First-principles data

crystal  space group  functional  volume [Å^3/atom]
ScInAlN3  P-3m1  PET-OMAD-S (machine-learned potential)  10.6